DFT results

Formula & Space group & System & Functional & Remark & Result \\
\hline
HfSiO4 & I41/amd & Na on Si's site & r2SCAN with HSE06 band edges & an unsure finite-size correction; such peaks were too low in GaN & emission peak energy for radiative electron capture in charge state -2 2.96 eV \\
ordered AlSb$_{0.75}$As$_{0.25}$ & P-43m & Ru at the Al position, atomically ordered alloy & r2SCAN+rVV10 with HSE06 band edges & such peaks were too low in GaN & emission peak energy for radiative electron capture in charge state +1 0.73 eV \\
Al2SbAs & P-4m2 & Zr on Al's site, an ordered alloy & r2SCAN+rVV10 with HSE06 band edges + a polaron self-interaction correction & such peaks were too low in GaN; this method missed its lab check on levels & emission peak energy for radiative hole capture in charge state 0 0.84 eV \\
ordered In$_{0.25}$Al$_{0.75}$As & P-43m & Fe at the In position, atomically ordered alloy & r2SCAN with HSE06 band edges & such peaks were too low in GaN; this method missed its lab check on levels & emission peak energy for radiative hole capture in charge state -1 1.03 eV \\
InAl7N8 & Cm & Mn on In's site, an ordered alloy & r2SCAN with HSE06 band edges & such peaks were too low in GaN; this method missed its lab check on levels & emission peak energy for radiative hole capture in charge state -1 1.91 eV \\